{"formula": "tetragonal CaAu2GaAl (100) surface", "sg": "P4/nmm", "case": "6.5 Å film", "xc": "r2SCAN", "mean nearest-neighbour distance [angstrom]": 2.666, "film thickness (nucleus to nucleus) [angstrom]": 5.009, "minimum interatomic distance [angstrom]": 2.515}
{"formula": "cubic ScZrRuFe (110) surface", "sg": "F-43m", "case": "8.9 Å film", "xc": "PBEsol", "mean nearest-neighbour distance [angstrom]": 2.654, "film thickness (nucleus to nucleus) [angstrom]": 6.929, "minimum interatomic distance [angstrom]": 2.617}
{"formula": "tetragonal HfZrMo (100) surface", "sg": "I4mm", "case": "6.7 Å film", "xc": "r2SCAN", "mean nearest-neighbour distance [angstrom]": 2.699, "film thickness (nucleus to nucleus) [angstrom]": 5.058, "minimum interatomic distance [angstrom]": 2.649}
{"formula": "CsReCl6", "case": "(11-20) film, about 14 Å thick (on the ordered crystal's own axes), with Br for the outermost Cl", "xc": "PBEsol", "mean nearest-neighbour distance [angstrom]": 2.471, "height difference Δz between the highest and lowest atoms [angstrom]": 13.41, "dNN between a substituted site and the rest of the film [angstrom]": 2.448}